DFT results

According to HSE06, a freestanding sheet of Mo1 S1 Te1 (with +1% equibiaxial strain applied in the sheet plane) (remark: doubtful) has an E<sub>vac</sub> − E<sub>VBM</sub> of 4.78 eV.
According to PBEsol, the (1 0 0) surface plane of As1 Ga5 N1 P3 [Imm2, No. 44] (d<sub>slab</sub> = 7.5 Å) has an E<sub>vac</sub> − E<sub>VBM</sub> of 4.95 eV.
According to r²SCAN+rVV10, a freestanding sheet of Ge1 Sb2 Se2 Te2 [R3m, No. 160] (1L) (remark: doubtful) has an E<sub>vac</sub> − E<sub>VBM</sub> of 6.09 eV.
According to LDA, a freestanding sheet of Hg2 O4 Si1 [Fddd, No. 70] (1L) has an E<sub>vac</sub> − E<sub>VBM</sub> of 6.80 eV.
At the HSE06@PBE level, a freestanding sheet of Al2 In1 S1 Se2 (remark: doubtful) shows an E<sub>vac</sub> − E<sub>VBM</sub> of 6.21 eV.
At the r²SCAN+D3(BJ) level, the (0 1 0) surface plane of Al1 As3 Ga2 In3 P3 [Cm, No. 8] (d<sub>slab</sub> = 18.3 Å) shows an E<sub>vac</sub> − E<sub>VBM</sub> of 5.09 eV.
According to B3LYP, the (010) surface of CoP2 [P21/c] (11.1 Å film) (remark: doubtful: the step to a band edge, which was taken from another method's bands, may not hold here) has an E<sub>vac</sub> − E<sub>VBM</sub> of 5.62 eV.
At the r²SCAN+rVV10 level, a freestanding sheet of beta-indium monoselenide [P6<sub>3</sub>/mmc, No. 194] (N = 3 layers) shows an E<sub>vac</sub> − E<sub>VBM</sub> of 5.80 eV.